Calculated properties

Task: estimate the DFT (r2SCAN) result for Si₃Ni₂ [No. 71] (constrained to the Al₃Ni₂ lattice).
Answer: density of states within about 0.2 eV of the Fermi level 0.492 states/eV per atom

Q: What does DFT (r2SCAN) give for wurtzite ZnSe?
A: The static dielectric constant is 9.
When ZnSe (phase not stated) is measured, the static permittivity is 9.1 (single crystal, low frequency, cubic).

Task: estimate the DFT-PBEsol result for Zn₃Se₂Te [No. 44].
Answer: lowest optical phonon at the zone centre (negative if imaginary) 57.56 cm⁻¹

Q: What does HISS give for Ni₃SnN [No. 221] (+3% biaxial strain parallel to (111))?
A: The theoretical band gap is 0.0 eV.